Crystal & Symmetry & Functional & Largest spin moment on one atom [μB] & expt. \\
\hline
EuTe & Fm-3m & revPBE+U & 6.866 & ordered moment 6.94 μB (NaCl type, for Eu, extrapolated to 0 K) \\